rMS-RPBEl predicts that a neutral tin vacancy defect (Vac_{Sn}) (5-fold site) in Pd4Sn7Sr3 (space group No. 2) (28-atom simulation cell) has a DOS within ~0.4 eV of E_F of 0.444 states/eV per atom.